Calculations on C3Ge3Si4 (Cm) with LAK yield a mean density of states in a window of roughly ±0.4 eV centred on E_F of 0.081 states/eV per atom.